DFT results

crystal, symmetry, functional, theoretical energy gap [eV]
orthorhombic Ag2 Al1 Zn5, "Pbam, no. 55", r²SCAN, 0.0
monoclinic Cl6 K1 Rb2 Tl1, "P2₁/c, no. 14", HSE06, 3.9
orthorhombic Al1 Ba3 Bi3, "Cmce, no. 64", HSE06, 0.8
orthorhombic Al1 Ba1 Ni2, "Pmmn, no. 59", r²SCAN, 0.0
orthorhombic Cu1 La2 Pu1 S5, "Cmc2₁, no. 36", HSE06, 0.3
orthorhombic C₆H₃Br₃N₂, "Pca2₁, no. 29", r2SCAN+rVV10, 3.8
tetragonal Ge2 Mg1 Rh2, "I4/mmm, no. 139", HSE06, 0.0
orthorhombic As1 Au1 K2, "Cmcm, no. 63", HSE06, 1.5
tetragonal Ba2 F2 Ni1 Te2, "P4̄m2, no. 115", HSE06, 0.0
monoclinic C₁₀H₁₆O, "P2₁, no. 4", HSE06, 5.4
LaNiHf2N4, Cmcm, HSE06, 0.2
monoclinic La2 O6 Rh1 Sc1, "P2₁/c, no. 14", HSE06, 3.6
monoclinic F6 Li1 Na2 Sc1, "P2₁/c, no. 14", HSE06, 9.7
tetragonal B1 Ba2 Br17 Zr6, "I4/m, no. 87", HSE06, 1.6
orthorhombic Cm₂(CN₂)NCl, "Cmmm, no. 65", HSE06, 2.6
orthorhombic Au1 Cd1 Na1 Te2, "Pccm, no. 49", HSE06, 1.8
monoclinic Mg1 Nb1 Zr2, "C2/m, no. 12", r²SCAN, 0.0
triclinic CH₈N₁₀, "P1̄, no. 2", HSE06, 6.2
tetragonal Ba2 F2 Fe2 O1 Se2, "I4/mmm, no. 139", HSE06, 3.1
hexagonal As3 Cl1 O9 Pb5, "P6₃/m, no. 176", r²SCAN, 3.0
orthorhombic Cs1 Hg1 Sc1 Se3, "Cmcm, no. 63", HSE06, 2.3
orthorhombic Ca2 Co1 Fe7 O24 Sr6, "Cmm2, no. 35", HSE06, 0.0
cadmium dolomite (MgCd(CO₃)₂), -, HSE06, 5.7
Ca2FeCrO5, Pnma, HSE06, 3.0